First-principles data

## melt-quenched amorphous InGaZnO4 (quench rate 270 K/ps), O atom (bonded to 1 In and 2 Ga at 1.83 to 2.38 Å), undefected host, quenched structure no. 6
HSE06 on r2SCAN geometries results
remark: such values missed their lab check; a learned potential made the glass
¹⁷O C_Q: 6.01 MHz